Calculated properties

r2SCAN meta-GGA gives B₄TaV₂ [Immm] an optical dielectric constant (real part, 633 nm) of -1.7 and an ε_2 at 633 nm of 20.